{"formula": "Pm3̄m Mg₃NF₃ (100) with a P4̄2₁m barium triselenide (100) overlayer", "xc": "r2SCAN+rVV10", "work of interfacial separation [J/m²]": 0.42, "closest atomic contact across the interface [Å]": 2.31, "interface dipole [eV]": 0.99}
{"formula": "I4̄2d magnesium germanium phosphide (001) covered by P4₂/nmc zirconia (001)", "xc": "r2SCAN+rVV10 with HSE06 band edges", "valence band discontinuity ΔE_v (positive if higher in ZrO₂) [eV]": -3.61, "conduction band discontinuity ΔE_c (positive if higher in ZrO₂) [eV]": -0.01}
{"formula": "P6/mmm ThNi₂ (101̄0) on top of Pm3̄m Ca₃SnO (110)", "xc": "r2SCAN+rVV10 with HSE06 band edges", "remark": "this method failed a lab check: a barrier's change between two metals on one substrate", "electron barrier height [eV]": 0.29, "hole barrier height [eV]": -0.05}
{"formula": "interface between NiGa and zinc selenide (001)", "xc": "r²SCAN", "energy per unit interface area [J/m²]": 0.96}